HgCu2SbSe2S2 in Fmm2, 1 + 1 superlattice by HSE06 (remark: doubtful: it includes the strain energy of another functional's geometry) => ΔE_f -0.2 eV per atom
Ca₂SiGeO₆ in R3̄m, SL with (m, n) = (2, 2) by r²SCAN => electron band mass 0.32 m0
WNiRh in C2/m, 2 + 2 superlattice by r²SCAN => average distance from Rh to its 12 nearest neighbors 2.687 Å, average distance from Ni to its 12 nearest neighbors 2.641 Å
Mg₂Cd₂CoCu₃ in P4mm, SL with (m, n) = (1, 1) by HSE06 => calculated E_g 0.0 eV
GaAlSeS, two-dimensional (2D) nanosheet by rVV10 (remark: doubtful) => ionization potential (IP) 5.6 eV
Mn₂Co₂SiGe in P6̄m2, SL with (m, n) = (1, 1) by GGA-PBEsol => θ_D^el 477.6 K
Ta₅Ru in C2/m by GGA-PBEsol => V/N 17 Å^3/atom
YLuH₂ClI₃ in P3m1, SL with (m, n) = (1, 1) by optB88-vdW => hole conductivity effective mass (directional harmonic mean) 1.289 m0
TaRhCoCd in I-4m2 by GGA-PBEsol => reflectance R at λ = 589 nm 55.46 %, refractive index at 589 nm 3.286, optical constant k at λ = 589 nm 3.338, refractive index at 193 nm 1.182
MgZnPN₃ in Cm, SL with (m, n) = (1, 1) by mBJ => calculated E_g 4.1 eV
Zn2HfSnO6 in R3, 1 + 1 superlattice by SevenNet-0+D3(BJ) (machine-learned potential) => V/N 12 Å^3/atom
SrZnPF in P4/nmm by HSE06 => calculated E_g 1.8 eV
ScGaNb2O8 in P2, 1 + 1 superlattice by GGA-PBEsol => ΔE_f -2.8 eV per atom
Fe₂Co₂PtNi in P6mm, SL with (m, n) = (1, 1) by r²SCAN => mean density of states in a window of roughly ±0.4 eV centred on E_F 0.672 states/eV per atom, spin polarisation in the vicinity of the Fermi level -64.67 %, largest single-site spin moment (m_max) 2.950 Bohr magnetons
Cu₂AlGaTe₄ in I4̄, SL with (m, n) = (1, 1) by PET-MAD-S 1.6 (machine-learned potential) => G_H 23.27 GPa, Young's modulus E in the Hill approximation 60.70 GPa, highest phonon frequency at q = 0 for the cell used in the calculation 296.4 cm^-1, Voigt-Reuss-Hill Poisson ratio ν_VRH 0.304, longitudinal sound velocity v_l (polycrystalline) 3.857 km s⁻¹, polycrystalline transverse sound velocity 2.046 km s⁻¹
Cd₂SiGeN₄ in I4̄, SL with (m, n) = (1, 1) by LAK => V/N 13 Å^3/atom
Ag3Pt in Pm-3m by EAM (force field) => V/N 16 Å^3/atom
HfRh₂P₂ in P3̄m1 by PET-OMat-S (machine-learned potential) => ΔE_f -1.0 eV per atom
B2SbP in Pmc21 by HSE06 => D_calc 5.020 g/cm³, average nearest-neighbour interatomic distance 2.032 Å, a-axis lattice constant 3.411 Å, unit-cell parameter b 5.962 Å, c-axis length 5.671 Å, average distance from Sb to its 4 nearest neighbors 2.235 Å
VMoGe₄ in Cmme, SL with (m, n) = (2, 2) by HSE06 => V/N 15 Å^3/atom
InSb₂Se, two-dimensional (2D) nanosheet, 2L, parallel, top-layer Sb over bottom-layer Se by r2SCAN+D3(BJ) (remark: doubtful) => work function φ 5.3 eV
TaCo2Al in Fm-3m by EAM (force field) => second-order elastic constant C11 134.0 GPa, second-order elastic constant C12 136.6 GPa, second-order elastic constant C44 59.90 GPa
ThSnS₃ in P2₁/m by HSE06 => ΔE_f -1.4 eV per atom
Ta₅Nb₅Ru₂ in P2/c, SL with (m, n) = (2, 2) by PET-OMAD-S (machine-learned potential) => ΔE_f -0.2 eV per atom